DFT results

La2IrFeO6 (P21/c) by r²SCAN -> net magnetic moment μ 0.5 Bohr magnetons per atom
Al2TaNbO8 (Cm), +1.5% biaxial strain in the (001) plane by WC (remark: doubtful) -> hole effective mass m_h* harmonically averaged over directions 3.089 m_e
KLaNb₂Se₆ (P4/mmm, tetragonal) by SevenNet-l3i5 (machine-learned potential) -> lowest optical phonon frequency at Γ (imaginary shown as negative) -77.96 cm-1
AgRu (Pmmn, orthorhombic) by PBEsol -> volume per atom 15 Å^3/atom